First-principles data

gaseous AlH(iBu), name: hydrido(isobutyl)aluminium by PBE0-D3(BJ)//ωB97X-D3(BJ) => adiabatic ionization energy (AIE) 6.17 eV
gaseous Nb(O)H2, name: dihydridooxoniobium by r2SCAN-D4//ωB97X-D3(BJ) (remark: not checked against measurements; a ground state's spin is unsure) => adiabatic ionization energy (AIE) including structural rearrangement of the cation 8.01 eV
gaseous B(NH2)3, name: triaminoborane by r2SCAN-D4//ωB97X-D3(BJ) (remark: not checked against measurements) => adiabatic ionization energy (AIE) 8.57 eV
gaseous Te(NH2), name: amidotellurium by B2GP-PLYP-D3(BJ)//ωB97X-D3(BJ) (remark: not checked against measurements; a ground state's spin is unsure) => adiabatic ionization energy (AIE) 8.08 eV
gaseous TiCl3I, name: trichloroiodotitanium by B2GP-PLYP-D3(BJ)//ωB97X-D3(BJ) (remark: not checked against measurements) => adiabatic ionization energy (AIE) 9.74 eV, adiabatic electron affinity 2.66 eV
gaseous SFCl, name: chlorofluorosulfur by B2GP-PLYP-D3(BJ)//ωB97X-D3(BJ) => adiabatic ionization energy (AIE) 9.60 eV, adiabatic electron affinity 1.88 eV
gaseous Hf(OMe)3(OH2), name: aquatrimethoxohafnium by ωB97M-V//ωB97X-D3(BJ) (remark: not checked against measurements) => adiabatic ionization energy (AIE) 4.39 eV
gaseous FeO(OH)2, name: dihydroxooxoiron by B2GP-PLYP-D3(BJ)//ωB97X-D3(BJ) (remark: not checked against measurements; spin-contaminated; a ground state's spin is unsure) => adiabatic ionization energy (AIE) 9.80 eV
gaseous Fe(CO)2(NO)2, name: dicarbonyldinitrosyliron by B2GP-PLYP-D3(BJ)//ωB97X-D3(BJ) (remark: not checked against measurements) => adiabatic ionization energy (AIE) 7.42 eV, vertical first electron affinity 0.76 eV, adiabatic electron affinity 1.94 eV
gaseous GeF2I2, name: difluorodiiodogermane by CCSD(T)//ωB97X-D3(BJ) (remark: not checked against measurements) => adiabatic ionization energy (AIE) 10.08 eV, adiabatic electron affinity 2.26 eV
gaseous HCl, name: hydrogen chloride by PBE0-D3(BJ)//ωB97X-D3(BJ) (remark: not checked against measurements) => adiabatic ionization energy (AIE) 12.60 eV
gaseous BHFCl, name: chlorofluoroborane by r2SCAN-D4//ωB97X-D3(BJ) => adiabatic ionization energy (AIE) 11.64 eV
gaseous Rh(CO)(py), name: carbonyl(pyridine)rhodium by ωB97M-V//ωB97X-D3(BJ) (remark: not checked against measurements; a ground state's spin is unsure) => adiabatic ionization energy (AIE) 6.41 eV
gaseous WBr3, name: tungsten tribromide by ωB97M-V//ωB97X-D3(BJ) (remark: not checked against measurements; a ground state's spin is unsure) => adiabatic ionization energy (AIE) 8.10 eV
gaseous AlBrI, name: bromoiodoaluminium by ωB97M-V//ωB97X-D3(BJ) => adiabatic ionization energy (AIE) 7.31 eV
gaseous InCl2(thf), name: dichloro(tetrahydrofuran)indium by ωB97M-V//ωB97X-D3(BJ) (remark: not checked against measurements) => adiabatic ionization energy (AIE) 6.72 eV
gaseous Ga(CF3)3, name: tris(trifluoromethyl)gallium by B2GP-PLYP-D3(BJ)//ωB97X-D3(BJ) (remark: not checked against measurements) => adiabatic ionization energy (AIE) 10.42 eV, vertical first electron affinity 1.41 eV, adiabatic electron affinity 2.28 eV, VDE of the anion 3.44 eV
gaseous CF3CFC(O)CF3 by ωB97M-V//ωB97X-D3(BJ) (remark: not checked against measurements) => adiabatic ionization energy (AIE) including structural rearrangement of the cation 10.08 eV
gaseous OsO4, name: osmium tetroxide by ωB97M-V//ωB97X-D3(BJ) (remark: not checked against measurements; the double hybrid and the other functionals disagree) => adiabatic ionization energy (AIE) 12.40 eV
gaseous InCl(OtBu), name: (tert-butoxo)chloroindium by r2SCAN-D4//ωB97X-D3(BJ) (remark: not checked against measurements; the ion is at best metastable) => adiabatic ionization energy (AIE) 7.45 eV
gaseous BCl(acac), name: (acetylacetonato)chloroboron by ωB97M-V//ωB97X-D3(BJ) (remark: not checked against measurements) => adiabatic ionization energy (AIE) 6.11 eV
gaseous Rh(SiH3), name: (silyl)rhodium by B2GP-PLYP-D3(BJ)//ωB97X-D3(BJ) (remark: not checked against measurements) => adiabatic ionization energy (AIE) including structural rearrangement of the cation 7.22 eV
gaseous AlCl2(NH2), name: amidodichloroaluminium by ωB97M-V//ωB97X-D3(BJ) (remark: not checked against measurements) => adiabatic ionization energy (AIE) 9.91 eV, adiabatic electron affinity 0.50 eV, VDE of the anion 1.84 eV
gaseous YF3, name: yttrium trifluoride by r2SCAN-D4//ωB97X-D3(BJ) => adiabatic ionization energy (AIE) 11.91 eV
gaseous NiF(dmamp), name: (1-dimethylamino-2-methyl-2-propoxo)fluoronickel by B2GP-PLYP-D3(BJ)//ωB97X-D3(BJ) (remark: not checked against measurements; spin-contaminated) => adiabatic ionization energy (AIE) 8.90 eV
gaseous IrO2(OH)2, name: dihydroxodioxoiridium by CCSD(T)//ωB97X-D3(BJ) (remark: not checked against measurements) => adiabatic ionization energy (AIE) 9.20 eV, vertical first electron affinity 1.93 eV, adiabatic electron affinity 3.34 eV, VDE of the anion 5.37 eV
gaseous CH3CF2, name: 1,1-difluoroethyl radical by PBE0-D3(BJ)//ωB97X-D3(BJ) => adiabatic ionization energy (AIE) 7.77 eV
gaseous Ga(iPr), name: isopropylgallium by r2SCAN-D4//ωB97X-D3(BJ) (remark: not checked against measurements) => adiabatic ionization energy (AIE) 6.89 eV
gaseous PHF2, name: difluorophosphine by PBE0-D3(BJ)//ωB97X-D3(BJ) (remark: not checked against measurements) => adiabatic ionization energy (AIE) 10.19 eV
gaseous CoH2, name: cobalt dihydride by B2GP-PLYP-D3(BJ)//ωB97X-D3(BJ) (remark: not checked against measurements) => adiabatic ionization energy (AIE) including structural rearrangement of the cation 7.08 eV, vertical first electron affinity 1.55 eV, adiabatic electron affinity 1.57 eV, VDE of the anion 1.57 eV
gaseous Cr(O)H(OiPr), name: hydrido(isopropoxo)oxochromium by ωB97M-V//ωB97X-D3(BJ) (remark: not checked against measurements) => adiabatic ionization energy (AIE) 8.97 eV
gaseous ZrClBr2, name: dibromochlorozirconium by B2GP-PLYP-D3(BJ)//ωB97X-D3(BJ) (remark: not checked against measurements) => adiabatic ionization energy (AIE) 7.67 eV, vertical first electron affinity 1.30 eV